formula & method & remark & Schottky barrier height for electrons [eV] & Schottky barrier height for holes [eV] \\
\hline
Pnnm CrB4(001) on R-3m Sr3V2O8(0001) & r²SCAN+rVV10 with HSE06 band edges & this method failed a lab check: a barrier's change between two metals on one substrate & 1.76 & 3.47 \\
TiN(100)/SiO$_2$(001) (I$\bar{4}$2d) & r²SCAN+rVV10 with HSE06 band edges & this method failed a lab check: a barrier's change between two metals on one substrate & 3.46 & 4.37 \\